Calculated properties

With r2SCAN+rVV10//PBE0-D3(BJ), we obtain for the gas-phase reaction Cu(iPr-amd) → CuH + CH3CH(CH3)NC(CH3)NC(CH3)CH3 (iPr-amd: N,N'-diisopropylacetamidinate) (remark: the same calculation in ωB97M-V missed its lab check on main-group barriers; the saddle lies below the separated products) an activation enthalpy at 298 K (one step) of 24.0 kJ mol⁻¹.
With RPBE//PBE0-D3(BJ), we obtain for the gas-phase reaction Al(iPr-amd)(CH3)2 → Al(CH3CH(CH2)NC(CH3)NCH(CH3)CH3)(CH3) + CH4 (iPr-amd: N,N'-diisopropylacetamidinate) (remark: the same calculation in ωB97M-V missed its lab check on main-group barriers) an activation enthalpy at 298 K (one step) of 260.1 kJ mol⁻¹.
Calculations on the gas-phase reaction Al(CH3CH(CH2)CH3)2(CH3) → Al(CH3CH(CH2)CH3)(CH3)2 + CH3CHCH2 with optB88-vdW//PBE0-D3(BJ) (remark: the same calculation in ωB97M-V missed its lab check on main-group barriers) yield an activation enthalpy at 298 K (one step) of 126.7 kJ mol⁻¹.
Calculations on the gas-phase addition MoO2I2 + H2 → Mo(OH)2I2 with ωB97M-V//ωB97X-D3(BJ) (remark: not checked against measurements) yield a ΔH‡ (298 K, singlet path, vs. separated reactants) of 218.0 kJ mol⁻¹.